Computed values

1. HCl-adsorbed anatase TiO2(101) (7.8 HCl/nm², initially bare), removal of one surface atom as H2O(g), surface unit cell of 1.16 nm²: r2SCAN+rVV10 (remark: not checked against measurements; a rebuilt layer, which a real surface needn't reach; an upper bound) removal energy (at the easiest site found, with any ligands taken from the surface) 0.68 eV
2. rutile SnO2 (#136), Tc atom occupying a Sn lattice site, charge +2, spin 1/2, about D2h symmetry, nucleus: Sn with 6 O at 2.04 to 2.17 Å, 3.76 Å from the atom with the most spin, mean of 4 alike: hybrid DFT (HSE06) (remark: the isotropic part lacks core polarization) isotropic ¹¹⁹Sn hyperfine coupling a -56.0 MHz, axial ¹¹⁹Sn hyperfine coupling b (A∥ = a + 2b) -4.47 MHz
3. pristine Al(111), band of the symmetric Al-Si stretch of Si bonded to three Al and two C (mixed with the motion of the slab's own bonds; one mode per cell) at the reacting site after the step SiMe3* → SiMe2* + Me* (earlier: SiMe3(NMe2) dissociates at its bond to NMe2), 1.1 nm² supercell: rev-vdW-DF2 (remark: not checked against measurements; the product may have lower forms) infrared intensity (per cell, field normal to the surface) 0.1 km/mol
4. clean In0.5Ga0.5As(110) with adsorbed Si2H6, molecular adsorbate, areal density 0.69 nm⁻²: RPBE-D3//r2SCAN+rVV10 (remark: the same calculation in r2SCAN+rVV10 missed its lab check; the alloy is an ordered stand-in) adsorption energy (negative if bound) -0.44 eV
5. amorphous In-Zn oxide (In:Zn = 1:1), O atom (bonded to 1 In and 3 Zn; 2.69 Å from the defect) at an O vacancy with one H 2.0 Å away (charge -1; as H on metal; the missing O was bonded to 3 In and 1 Zn; the metals nearest to the vacant site are Zn at 1.5 Å, In at 2.0 Å, In at 2.3 Å, In at 2.8 Å and In at 3.0 Å): DFT (r2SCAN) (remark: not checked against measurements; a learned potential made the glass; it may ionize in a larger cell; metals trap two of the electrons, and in HSE06 such forms are almost never as stable as charge +1; without the cell's charged background, about 0.2 eV higher per unit of positive charge; with the core hole its sign may differ) initial-state O 1s binding-energy shift (relative to its element's mean in the defect-free film) 0.54 eV, initial-state O 1s binding-energy shift (relative to the same atom without the defect) -0.21 eV
6. reaction Zn(iPr-amd)(C2H5)* → Zn(iPr-amd)* + C2H5* on Co(0001), iPr-amd: N,N'-diisopropylacetamidinate: harmonic transition-state theory on RPBE//rev-vdW-DF2 log10 of the backward rate constant in s⁻¹ (300 °C, per site at unit coverages) 7.2, log10 of the reaction probability per collision from the gas (300 °C) -18.5
7. amorphous oxide with a metal composition of In:Ga:Zn = 1:4:1, Ga atom (neighbours O at 1.84, 1.90, 1.96 and 1.96 Å; H at 1.70 Å; nearest metal Ga at 3.20 Å; 1.7 Å from the defect) at interstitial H (charge -1; as H on metal; nearest metals Ga at 1.7 Å, Ga at 1.8 Å, Ga at 2.7 Å, Ga at 2.9 Å and Zn at 3.2 Å): LAK ΔSCF on r2SCAN geometries (remark: not checked against measurements; a learned potential made the glass; usually not the lowest form at this charge; without the cell's charged background, about 0.2 eV higher per unit of positive charge) core-level Ga 2p binding-energy shift (relative to its element's mean in the defect-free film) -0.51 eV
8. polar orthorhombic Hf0.25Zr0.75O2 (space group 29) with cation-site Y at 6.25% and compensating O vacancies on 1.56% of the O sublattice, unstressed, one Zr23Hf7Y2O63 SQS, uniform polarization inversion, SA-type oxygen displacement across the cation planes, Pbcm structure on the path: DFT (r2SCAN) (remark: the same calculation in r2SCAN+rVV10 missed its lab check; real films switch at far lower fields) intrinsic coercive field from the path's steepest slope (forward) 16.8 MV/cm, intrinsic coercive field from the path's steepest slope (backward) 16.2 MV/cm
9. Al,Cl-codoped polar orthorhombic Hf0.5Zr0.5O2 (Pca2₁) with Al on 6.25% of cation sites and Cl on 3.12% of anion sites, zero stress, single Hf15Zr15Al2O62Cl2 SQS, single domain, axis 1 ∥ long axis, axis 3 ∥ P (fluorite reference): r2SCAN+rVV10 clamped-ion piezoelectric constant e33 0.56 C/m², internal-strain part of the piezoelectric constant e33 -2.46 C/m², clamped-ion elastic constant C33 431 GPa
10. bilayer of a-HfO2 on top of a-Al2O3, interstitial H (charge +1; 0.7 Å into the amorphous HfO2 from the interface; nearest its centre are H at 0.0 Å, O at 1.0 Å and O at 1.6 Å) in a stack: PBEsol on HSE06 geometries (remark: atoms' shifts narrowly missed their lab check; one small model of the interface; includes a wider rearrangement of the stack) initial-state Hf 4f binding-energy shift caused by the defect (one atom 2.8 Å from the defect's centre) 0.11 eV, initial-state O 1s binding-energy shift caused by the defect (one atom 2.8 Å from the defect's centre) 0.13 eV, initial-state Al 2p binding-energy shift caused by the defect (one atom 2.8 Å from the defect's centre) 0.07 eV, initial-state O 1s binding-energy shift caused by the defect (one atom 3.0 Å from the defect's centre) 0.26 eV, initial-state O 1s binding-energy shift caused by the defect (one atom 3.1 Å from the defect's centre, the 3rd highest in value of 3 sorts there) 0.11 eV, initial-state O 1s binding-energy shift caused by the defect (one atom 3.1 Å from the defect's centre, the 2nd highest in value of 3 sorts there) 0.17 eV
11. interfacial Ga in the Cu(111)/N-TiN(111) coincidence interface (N-terminated TiN), areal solute density 1/0.66 nm⁻², commensurate 4:3 surface cells, θ = 30°, ε(TiN) = -2.4%, -2.4%: DFT (r2SCAN) (remark: not checked against measurements; an idealized interface, with no sites tried inside the TiN) free-surface segregation energy from a substitutional site in bulk Cu (negative if bound) (solute on the Cu fracture surface) -0.48 eV
12. beta-Ga2O3, Fe atom occupying a Ga lattice site, charge -1, spin 2, on the Ga site with 6 O at a mean 2.00 Å, about Cs symmetry, nucleus: Fe with 6 O at 2.01 to 2.22 Å, part of the defect and with the most spin: DD-PBE0 on HSE06 geometries net spin on the atom (in its Voronoi cell) 3.705 electrons
13. rock-salt MgO, Tc atom occupying a Mg lattice site, charge +3, spin 1, about D4h symmetry, nucleus: O with 6 Mg at 2.08 to 2.14 Å, 3.6 Å from the atom with the most spin, mean of 8 alike: DD-PBE0 on HSE06 geometries isotropic ¹⁷O hyperfine coupling a -0.16 MHz, axial ¹⁷O hyperfine coupling b (A∥ = a + 2b) 0.18 MHz, quadrupole coupling eQVzz/h of ¹⁷O -0.16 MHz, net spin on the atom (in its Voronoi cell) 0.000 electrons
14. a-GaZnO (Ga:Zn = 1:5), Zn atom (neighbours O at 1.94, 1.95 and 2.01 Å; H at 1.61 Å; nearest metal Zn at 2.93 Å; 1.61 Å from the defect) at interstitial H (charge -1; as H on metal; nearest metals Zn at 1.6 Å, Ga at 1.7 Å, Ga at 3.1 Å, Zn at 3.2 Å and Zn at 3.4 Å): DFT (r2SCAN) (remark: such values missed their lab check; a learned potential made the glass; usually not the lowest form at this charge) quadrupole coupling C_Q of ⁶⁷Zn -9.9 MHz, field-gradient asymmetry η 0.23
15. WSi2 (I4/mmm), C trapped at a vacancy of Si, C next to 1 Si and 4 W, including the vacancy's formation, C taken from diamond, removed Si referred to the pure element: DFT (r2SCAN) (remark: not checked against measurements; vacancy energies converge slowly with the cell's size in this crystal) solution energy (without zero-point energy) 3.76 eV
16. one Sr atom on substrate-free monolayer 1H-MoTe2 with an isolated O_Te point defect in the top Te sublayer: r2SCAN+rVV10 (remark: this method missed its lab check) binding energy (at its deepest site, against the free atom, positive if bound) 3.15 eV, energy relative to the free atom (at the transition state for passing through) 0.56 eV, energy relative to bulk Sr (at its deepest site) -1.17 eV, energy relative to bulk Sr (at the transition state for passing through) 2.54 eV, energy relative to an adatom on the pristine sheet (at its deepest site) -1.73 eV, energy relative to an adatom on the pristine sheet (at the transition state for passing through) 1.99 eV
17. Zn vacancy with added H near the interface of amorphous Al2O3 on ZnO(11-20), located in ZnO, interface 1 at a distance of 2.3 Å: HISS (remark: one site in one model; the same calculation in HSE06 missed its lab check) transition level above valence band of ZnO (+2/+1) 1.09 eV, transition level above valence band of ZnO (+1/0) 1.52 eV, transition level above valence band of ZnO (0/-1) 1.34 eV
18. ordered Hf0.5Zr0.5O2 (#7), La atom occupying a Zr lattice site adjacent to a La atom occupying a Zr lattice site, polar orthorhombic phase, Hf and Zr in alternate (001) planes, charge -1, spin 1/2, about C1 symmetry, nucleus: O with 1 O at 2.06 Å, 2 Hf at 2.17 to 2.36 Å and 2 Zr at 2.23 to 2.27 Å, 2.06 Å from the atom with the most spin: DD-PBE0 on HSE06 geometries (remark: this charge is never the stable one) isotropic ¹⁷O hyperfine coupling a -72.8 MHz, axial ¹⁷O hyperfine coupling b (A∥ = a + 2b) -65.6 MHz, quadrupole coupling eQVzz/h of ¹⁷O -6.29 MHz, net spin on the atom (in its Voronoi cell) 0.402 electrons
19. the aqueous cleavage of the Si-O bond of Si(C(CH3)3)(OH)2-OSiH3 (a cluster model of a low-k film or a silane's monolayer) by HF with H3O⁺, 3 further explicit waters, etchant at 1 mol/L, its parts already together, associative path: LC-ωPBE-D3(BJ)/SMD//B3LYP-D4 (remark: this method missed its lab check; the change with temperature is unreliable) log10 of the Eyring rate per bond in s⁻¹ (80 °C, 1 mol/L of preassociated etchant) -0.7
20. RhCl(CO)2* → Rh(CO)2* + Cl* on Rh(111) precovered with 11.9 Al/nm², 1.01 nm² surface supercell: harmonic transition-state theory on RPBE//rev-vdW-DF2 (remark: the search may have missed a lower arrangement of the layer; may be too fast, as any rise to the separated fragments isn't counted) log10 of the reaction probability per collision from the gas (300 °C) 0.0
21. a Si vacancy near the interface of pseudomorphic Ge on Si(001), 2.1 Å into the Si from interface 1, at a site bonded to 4 Si, Fermi level at the VBM of Ge, against Si: HISS (remark: one site in one model; the defect moves or rebonds away from this site; not checked against measurements) formation energy (charge -1) 4.00 eV
22. BN (F-43m), Mg on B's site, charge +1, spin 1, about C3v symmetry, nucleus: N with 3 B at 1.51 to 1.53 Å and 1 Mg at 1.85 Å, with the most spin, mean of 3 alike: hybrid DFT (HSE06) (remark: probably depends on the cell's size) net p spin on the atom (in its PAW sphere) 0.228 electrons
23. amorphous oxide with a metal composition of In:Ga:Zn = 5:1:6, O atom (bonded to 2 In and 1 Zn; to 2 In and 2 Zn without the defect; 2.98 Å from the defect) at an O vacancy holding one H (charge +1; as H on metal; the missing O was bonded to 1 In and 2 Zn; nearest metals Zn at 1.9 Å, Zn at 2.0 Å, In at 2.3 Å, Zn at 2.8 Å and Zn at 3.1 Å): DFT (r2SCAN) (remark: such values missed their lab check; a learned potential made the glass; includes a lasting rearrangement of the glass; the sign means little, as η is near 1) quadrupole coupling C_Q of ¹⁷O 4.42 MHz, field-gradient asymmetry η 0.93
24. bare Pt(111) surface, F atom (in ClF; bonded to Cl) of reacted ClF3 (split into ClF (on Pt) and 2 × F (on Pt)), adsorbate coverage of 0.94 per nm²: r2SCAN ΔSCF on r2SCAN+rVV10 geometries (remark: not checked against measurements; other products may be lower) core-level F 1s binding-energy shift (relative to F bonded to Cl in gaseous ClF3, a mean over 3 such atoms, after adding the adsorbate-free surface's work function) -4.26 eV, initial-state part of the F 1s shift (relative to F bonded to Cl in gaseous ClF3, a mean over 3 such atoms, after adding the adsorbate-free surface's work function) -0.42 eV, final-state (screening) part of the F 1s shift (relative to F bonded to Cl in gaseous ClF3, a mean over 3 such atoms, after adding the adsorbate-free surface's work function) -3.84 eV